Computed values

IrCoGe2 (space group P4/mmm), (110) surface, 4.1 Å film by PET-OMat-S (machine-learned potential) -> γ_surf 0.9 J/m^2
Ti2MnTe6, Mn_Te× defect (next to 2 Mn and 1 Ti) in a sheet, pure-element reservoirs, 27-atom supercell by PET-OMat-S (machine-learned potential) (remark: doubtful: a label or description may not fit the structure that was computed) -> formation enthalpy 2.1 eV
Mg2Ir5B2Ge (space group P4/mbm), C substituting for B, 1 in 8 by DFT-r2SCAN -> mean density of states in a window of roughly ±0.4 eV centred on EF 0.161 states/eV per atom
VMo8 (space group I4/mmm, no. 139) by DFT-r2SCAN -> V/N 15 A^3/atom